DFT results

[DD-r²SCAN] rhombohedral LaAlO3 (R-3c), Hf on Al's site next to a vacancy of O, in its lowest form at each charge (remark: rough, as the host's stress is far from linear; not checked against measurements): relaxation volume for q = +1, EF at the VBM = 12.5 Å3, relaxation volume for q = +1, EF at the CBM = 11.1 Å3, ∂E^f/∂ε_biax, (001) plane, tensile ε > 0, q = +1, EF = VBM = -263 meV/%, rate of change of the formation energy with uniaxial-stress tensile strain along [100], q = +1, Fermi energy at the valence band edge, lowest value over orientations = -89 meV/%, strain coefficient of the formation energy (tension positive) for uniaxial loading along [100] with free lateral relaxation, most positive over orientations, charge +1, Fermi level at EV = -46 meV/%
[TASK] N on O's site with added H near the interface of amorphous Al2O3 on amorphous In3GaZn2O8, 0.1 Å into the amorphous In3GaZn2O8 from interface 1 (remark: one site in one model; one charge is only metastable; the glass itself may hold the carrier; the same calculation in HSE06 missed its lab check): thermodynamic charge-state transition energy (+1/0) measured from the valence band top of amorphous In3GaZn2O8 = -0.47 eV
[rev-vdW-DF2] Si0.5Ge0.5(100), dimers OH-terminated on Si and H-terminated on Ge, alternating sides along the row, band of the antisymmetric Hf-N stretch of N bonded to two C and Hf (mixed with the rock of CH3 bonded to N; symmetric N-C stretch of CH3 bonded to N; 2 modes per cell) at the reacting site after the step O-H* + Hf(NMe2)4 → O-Hf(NMe2)3* + HNMe2, simulation cell of 1.2 nm² (remark: one random arrangement of the alloy; the product may have lower forms): mean internuclear distance r of the bonds taking part in the stretch = 2.030 angstrom
[rev-vdW-DF2] reaction CpH* → (Cp)* + H* on Mo/Si-terminated tetragonal MoSi2(110) (remark: this method missed its lab check; the barrier may be too low, as DFT didn't follow the whole path): transition-state energy relative to the adsorbed reactant = 1.11 eV, transition-state energy relative to the gas-phase reactant = -0.68 eV
[HSE06] ferroelectric orthorhombic HfO2, defect pair of N substituting for O and Al substituting for Hf (N(O)–Al(Hf)), charge +3, spin 1/2, on the O site with 3 Hf at a mean 2.10 Å, about C1 symmetry, nucleus: N with 2 O at 1.32 to 1.35 Å and 1 Al at 1.95 Å, part of the defect and with the most spin (remark: the electron may be partly the host's own): a_iso(¹⁴N) = 44.1 MHz, axial part b of the ¹⁴N hyperfine interaction (A∥ = a_iso + 2b) = 35.5 MHz, ¹⁴N nuclear quadrupole coupling constant = 4.80 MHz, asymmetry parameter η = 0.48, net spin within the atom's Voronoi cell = 0.582 electrons, net s-electron spin within the atom's projector augmented-wave sphere = 0.022 electrons
[transition-state theory on r²SCAN+rVV10] hydroxylated α-cristobalite SiO2(101) (single silanols, 4.9 OH/nm²), reaction Ta-O-H* + AlMe3 → Ta-O-AlMe2* + CH4 (next cycle's ligand exchange; following O-H* + TaCl5 → O-TaCl4* + HCl and then O-TaCl4* + H2O → O-TaCl3(OH)* + HCl and then O-TaCl3(OH)* + H2O → O-TaCl2(OH)2* + HCl and then O-TaCl2(OH)2* + H2O → O-TaCl(OH)3* + HCl and then O-TaCl(OH)3* + H2O → O-Ta(OH)4* + HCl; the grafted Ta is bonded to one O and one OH of the surface), simulation cell of area 1.63 nm² (remark: this method missed its lab check on barriers): log10(k/s⁻¹) from the adsorbed state at 100 °C = 4.2, log10(k/s⁻¹) from the adsorbed state at 200 °C = 6.3, log10(k/s⁻¹) from the adsorbed state at 300 °C = 7.6, log10(k/s⁻¹) from the adsorbed state at 400 °C = 8.5
[r2SCAN] monoclinic ZrO2, As substituting for Zr (As(Zr)), total magnetization (μB): 1 for q = 0, 0 for q = -1 (remark: one charge is never the lowest (negative U); such barriers missed their lab check, and real ones can be far lower): classical electron-capture energy barrier from the crossing of the configuration-coordinate curves, initial charge 0 = 0.75 eV, Marcus activation energy for electron capture by the defect in charge state 0 = 1.05 eV
[r2SCAN] N diffusion along the Σ5 (310)[001] symmetric tilt grain boundary in fcc Cu (remark: this method missed its lab check): Em(N_i) along [001] = 0.64 eV, Em(N_i) along [1-30] = 1.03 eV
[r2SCAN] amorphous In-Ga-Zn oxide (In:Ga:Zn = 1:2:1), In atom (bonded to 5 O; 3.55 Å from the defect) at an O vacancy with one H 3.9 Å away (charge -1; as H on metal; the missing O was bonded to 1 In, 2 Ga and 1 Zn; the metals nearest to the vacant site are Ga at 1.8 Å, In at 2.0 Å, In at 2.2 Å, Zn at 2.5 Å and In at 3.2 Å) (remark: not checked against measurements; a learned potential made the glass; the structure isn't a minimum in HSE06; metals trap two of the electrons, and in HSE06 such forms are almost never as stable as charge +1; without the cell's charged background, about 0.2 eV higher per unit of positive charge; with the core hole its sign may differ): In 1s XPS binding energy shift (initial-state approximation) referenced to the mean of all In sites in the defect-free film = -0.03 eV, In 1s binding energy shift in the initial-state approximation, relative to the same atom without the defect = 0.03 eV
[LAK on r²SCAN geometries] amorphous indium gallium zinc oxide with an atomic ratio of In:Ga:Zn = 2:3:1, O atom (neighbours Ga at 1.85 Å (which has 4 O), In at 2.09 Å (5 O), In at 2.21 Å (5 O); 2.16 Å from the defect) at an O vacancy (charge +1; the missing O was bonded to 1 In and 2 Ga; nearest metals Ga at 1.8 Å, In at 2.0 Å, Ga at 2.2 Å, Zn at 3.0 Å and In at 3.2 Å) (remark: a learned potential made the glass; this form is never the stable one in HSE06): s-channel spin population in the atom's projector augmented-wave sphere = 0.006 electrons, atomic p spin population (PAW sphere) = 0.064 electrons
[rev-vdW-DF2//r²SCAN+rVV10] fluorinated m-HfO2(-111), F areal density 18.3 × 10¹⁴ cm⁻², reaction Hf(SCH3)2* + F* + CH3SH(g) → Hf(SCH3)3* + HF(g) at a top Hf atom (originally bonded to 6 F; already out on the surface, 6.3 Å from its lattice site), 1.31 nm² cell of a rebuilt version of the surface (remark: not checked against measurements; includes a rearrangement of the surface; the surface has many rebuilt forms, and lower ones may exist; the surface is metastable, as it has a lower form): ΔE of ligand uptake = 0.80 eV
[optB88-vdW//rev-vdW-DF2] the reaction RhCl(CO)* → RhCl* + CO* on Rh(211) precovered with 5.6 CO per nm², 1.07 nm² cell (remark: the same calculation in rev-vdW-DF2 missed its lab check on clean surfaces' barriers; the saddle has no imaginary mode on a rigid slab; the saddle is mainly another motion than the bond's breaking): transition-state energy relative to the separately adsorbed products = 0.13 eV, change in transition-state energy from the clean surface, with both energies relative to the gas = 0.45 eV